DFT results

1. Fe7InN2 (Fm-3m): r²SCAN calculated E_g 0.00 eV
2. LaRhGa3 (I4mm), neutral lanthanum antisite on the gallium site (5-fold site), supercell of 25 atoms: HSE D(E) averaged from about 0.4 eV below to about 0.4 eV above E_F 0.440 states/eV per atom
3. W2P3 (C2/m), (100)-oriented surface, 10.4 Å slab: r²SCAN ⟨d_NN⟩ 2.412 Å, slab thickness between the outermost nuclei 8.756 Å, minimum interatomic distance 2.251 Å
4. Pt2PdGe (Fmmm), neutral vacant palladium site, 32-atom cell, chemical potentials of the pure elements: GGA-PBEsol formation enthalpy 1.16 eV
5. Mg3YSc3 (P63/m): PET-OMAD-S (machine-learned potential) atomic volume 24.1 Å³ per atom
6. CaRhGeSi2 (I4mm): r²SCAN D(E) averaged from about 0.4 eV below to about 0.4 eV above E_F 0.358 states/eV per atom
7. ZrTa2C (Cmmm): SevenNet-l3i5 (machine-learned potential) G_H 36.89 GPa, Hill Young's modulus E_H 102.0 GPa, Voigt-Reuss-Hill Poisson ratio ν_VRH 0.383, longitudinal sound speed in the polycrystalline material 4.108 km/s, transverse sound velocity v_t of the polycrystalline aggregate 1.790 km/s, θ_D from the mean sound velocity 235.1 K
8. La2ScTaO7 (Imma), Cd substituting for Sc, 1 in 4: HSE calculated max. energy gap near E_F 3.805 eV, calculated HOMO-LUMO gap 0.795 eV, total spin moment m_s of the cell 1 Bohr magnetons, max. atomic spin moment m_s 0.306 Bohr magnetons
9. AgNbSe3 (Cmcm), (100) surface, 6.9 Å film: HSE (remark: doubtful: it includes the strain energy of another functional's geometry) surface formation energy 0.60 J m-2
10. BeTlCl3 (C2/m): r²SCAN E_form -1.51 eV per atom
11. Sr2Pd4P3 (I-4m2): PET-OMat-S (machine-learned potential) (remark: without LO-TO splitting) highest phonon wavenumber at q = 0 (without LO–TO splitting) 328 1/cm
12. Nb5W3 (Cmmm): rVV10 atomic volume 17.6 Å³ per atom
13. Sc3Hf2ZrN6 (C2/m): GGA-PBEsol (remark: without LO-TO splitting) highest phonon wavenumber at q = 0 (without LO–TO splitting) 588 1/cm
14. Cd4HgSe2Te3 (Cm), As substituting for Te (site 2 of 3), 1 in 9: r²SCAN substitution energy E_sub 1.06 eV
15. WNi2 (Immm), (110) surface, 10.6 Å film: HSE work function φ 5.10 eV
16. ScNi2Pt2Au (Imm2): GGA-PBEsol transverse sound velocity v_t of the polycrystalline aggregate 2.447 km/s, θ_D from the mean sound velocity 332.9 K
17. ScAl3Te6 (R3): HSE calculated E_g 0.82 eV
18. ScAlN2 (Cm), neutral Sc vacancy (site 3 of 3), 36-atom cell: r²SCAN mean outward displacement of first-shell atoms from the defect site 0.110 Å, maximum displacement of a host atom from its unrelaxed position 0.200 Å
19. Co3Ni (R-3m), (11-20)-oriented surface, 7.3 Å slab: HSE (remark: doubtful: it includes the strain energy of another functional's geometry) surface formation energy 1.88 J m-2
20. CaLaCo4As4 (P4/mmm), (101)-oriented surface, 7.4 Å slab: GGA-PBEsol surface formation energy 1.15 J m-2
21. alpha-PbO (P4/nmm), Cd substituting for Pb, 1 in 16: r²SCAN+rVV10 substitution energy E_sub 0.93 eV
22. MnGa (R-3m): PBEsol+DMFT largest long-lived d-shell local moment in the paramagnetic state 2.935 Bohr magnetons, maximum instantaneous local moment of a d shell 3.249 Bohr magnetons
23. InGa2B2Sb5 (Cm), neutral vacant gallium site (site 2 of 2), 30-atom cell, chemical potentials of the pure elements: PET-MAD-S 1.6 (machine-learned potential) formation enthalpy 1.81 eV
24. Ba2CaCr2O6 (I4/mmm), neutral vacant barium site, supercell of 44 atoms: r²SCAN+rVV10 total spin moment m_s of the cell 22 Bohr magnetons, max. atomic spin moment m_s 2.383 Bohr magnetons
25. Ba2Rh (P-3m1), (10-10)-oriented surface, 15.4 Å slab: LDA surface formation energy 0.75 J m-2
26. ordered PbTe0.25Se0.75 (C2/m): B1WC (remark: doubtful: it includes the strain energy of another functional's geometry) excess enthalpy over a mechanical mixture of Cmcm PbTe and Cmcm PbSe 14.12 meV per atom
27. V4C2Si (Cmcm): r²SCAN D(E) averaged from about 0.4 eV below to about 0.4 eV above E_F 0.561 states/eV per atom
28. In2Ga2S3Se3 (R3), neutral S vacancy, 40-atom cell, from the pure elements: HSE (remark: doubtful: it includes the strain energy of another functional's geometry) formation enthalpy 2.47 eV
29. BaNiGa2 (R-3m), (11-20)-oriented surface, 8.3 Å slab: r²SCAN+SOC (remark: doubtful) D(E) averaged from about 0.2 eV below to about 0.2 eV above E_F 0.909 states/eV per atom
30. corundum-type V2O3 (R-3c), tin incorporated on the vanadium sublattice, 1 of 16 replaced: r²SCAN length of lattice vector a 5.018 Å, c 14.02 Å, average distance from the dopant site to its 6 nearest neighbors 2.065 Å, volume change per atom 1.865 %
31. A15 Ta3Au (Pm-3n), Pt substituting for Ta, 1 in 24: vdW-DF2 D(E) averaged from about 0.4 eV below to about 0.4 eV above E_F 0.987 states/eV per atom
32. YSc4AlN6 (C2/m), (100)-oriented surface, 9.5 Å slab: r²SCAN ⟨d_NN⟩ 2.043 Å, slab thickness between the outermost nuclei 7.941 Å, minimum interatomic distance 1.883 Å